r2SCAN+rVV10 predicts that a Cl atom (bonded to 2 Ir of the surface) of reacted SiMeCl3 (split into CH3Cl2Si (on Ir and O) and Cl (on Ir)) on (111) surface of iridium with 25% of its fcc hollows occupied by oxygen in a 2×2 superstructure (coverage 0.98 per nm²) (remark: other products may be lower) has a shortest bond length Cl-Ir (to the surface) of 2.43 Å, a longest bond length Cl-Ir (to the surface) of 2.44 Å and a height above the adsorbate-free surface's top heavy atom of 0.8 Å.
one-shot HSE06 on r2SCAN+rVV10 orbitals and geometries predicts that a free-standing (-111) film of 5 cation layers cut from monoclinic (P21/c) ZrO2 (with 2 × (O replaced by 2 F) on each face per 44 Å² cell) (remark: not checked against measurements; the k-mesh can miss a band edge) has an electron affinity (from the bulk band edge, face with the higher vacuum level) of 4.45 eV and an electron affinity (from the bulk band edge, face with the lower vacuum level) of 3.66 eV.